Q: What does BEEF-vdW on rescaled rev-vdW-DF2 geometries give for atomic F on the Si/Ti-terminated C54-TiSi2(131) surface (a < b < c setting, F coverage 1.4 nm⁻², lowest-energy site) (remark: the same calculation in rev-vdW-DF2 missed its lab check on pure metals)?
A: The chemisorption energy of F relative to HF(g) − ½ H2(g), negative if exothermic is -2.03 eV.

Q: What does RPBE on rescaled rev-vdW-DF2 geometries give for the surface-bound F atom on the Sc-terminated ScSi(010) slab (c shortest, b longest, 1.7 F atoms per nm², ground-state site) (remark: the same calculation in rev-vdW-DF2 missed its lab check on pure metals)?
A: The chemisorption energy of F relative to HF(g) − ½ H2(g), negative if exothermic is -2.06 eV.

Task: estimate the r2SCAN+rVV10 on rescaled rev-vdW-DF2 geometries result for atomic F on the Rh(100) surface (1.7 F atoms/nm², most stable site) (remark: the same calculation in rev-vdW-DF2 missed its lab check on pure metals).
Answer: chemisorption energy of F relative to HF(g) − ½ H2(g), negative if exothermic -0.39 eV

Q: What does BEEF-vdW on rescaled rev-vdW-DF2 geometries give for atomic S on the Si-terminated tetragonal WSi2(112) surface (1.2 S atoms/nm², most stable site) (remark: the same calculation in rev-vdW-DF2 missed its lab check on pure metals)?
A: The ΔE_ads for H2S(g) + * → S* + H2(g) (negative if exothermic) is -1.25 eV.

Task: estimate the r2SCAN+rVV10 result for one HCl molecule on free-standing monolayer hexagonal BN with a 13-atom nanopore (the three rings meeting at one B) whose 9 rim atoms each bear a single H (remark: r2SCAN+rVV10 missed its lab check on the few such cases measured).
Answer: energy of the physisorbed state relative to the separated adsorbate and surface -0.295 eV and translocation barrier measured from the physisorption minimum 0.108 eV

Task: estimate the BEEF-vdW on rescaled rev-vdW-DF2 geometries result for N* on W(100) (N at 1.2 at./nm², strongest binding site) (remark: the same calculation in rev-vdW-DF2 missed its lab check on pure metals).
Answer: adsorption energy of N relative to gas-phase NH3 − 3/2 H2 (negative = exothermic) -1.11 eV

Task: estimate the rev-vdW-DF2 on r2SCAN+rVV10 geometries result for a lone NO molecule on substrate-free graphene with a C6 ring vacancy whose 6 perimeter carbon sites are occupied by nitrogen (remark: r2SCAN+rVV10 missed its lab check on the few such cases measured; may not be converged).
Answer: energy of the physisorbed state relative to the separated adsorbate and surface -0.500 eV

Q: What does rev-vdW-DF2//r2SCAN+rVV10 give for the reaction InCH3(g) → InCH3* (adsorption of a growth species) on clean InAs(001)-β2(2×4) (in-plane supercell area 2.96 nm²) (remark: not checked against measurements)?
A: The ΔE_ads (negative when energetically favorable) is -1.51 eV.

Task: estimate the RPBE-D3(0) on r2SCAN+rVV10 geometries result for one He atom on free-standing graphene with a 16-atom hole (four rings, fused as in pyrene) whose 10 rim atoms each carry one F (remark: r2SCAN+rVV10 missed its lab check on the few such cases measured).
Answer: energy of the physisorbed state relative to the separated adsorbate and surface -0.042 eV

Q: What does rev-vdW-DF2 give for the P adsorbate on a ferromagnetic Ni(111) slab (P at 2.1 at./nm², strongest binding site) (remark: this method missed its lab check on pure metals)?
A: The adsorption energy of P relative to gas-phase PH3 − 3/2 H2 (negative = exothermic) is -1.68 eV.

Q: What does RPBE-D3(0) on r2SCAN+rVV10 geometries give for one O2 molecule on free-standing monolayer 1H-MoS2 with a vacancy of one Mo and three of its S neighbours (cut from the upper face) (remark: r2SCAN+rVV10 missed its lab check on the few such cases measured; the defect has reconstructed, with an atom moved to another site; the molecule can also react with the sheet)?
A: The upper-side physisorption energy E_ads, negative for binding is -0.129 eV.

Task: estimate the r2SCAN+rVV10 on rescaled rev-vdW-DF2 geometries result for H* on Mo(100) (H at 1.3 at./nm², strongest binding site) (remark: the same calculation in rev-vdW-DF2 missed its lab check on pure metals).
Answer: adsorption energy of H relative to ½ H2(g) (negative = exothermic) -0.84 eV